Computed values

formula & case & method & remark & NQCC C_Q for ¹⁷O [MHz] & quadrupolar asymmetry \\
\hline
amorphous InGaZnO4 & O atom (bonded to 2 In and 1 Ga; 3.60 Å from the defect) at interstitial H (charge +1; as a hydroxyl; nearest metals Zn at 2.3 Å, Ga at 2.4 Å, Zn at 2.8 Å, In at 3.0 Å and Ga at 3.1 Å) & DFT-r2SCAN & such values missed their lab check; a learned potential made the glass; the structure isn't a minimum in HSE06; includes a lasting rearrangement of the glass & 4.00 & 0.57 \\